* Cu_Ir at the Σ5 (310)[001] STGB of CsCl-type IrAl, one solute atom per 0.85 nm²: r2SCAN (remark: not checked against measurements) energy change on moving the solute from a substitutional site in bulk IrAl to the most stable segregation site -0.44 eV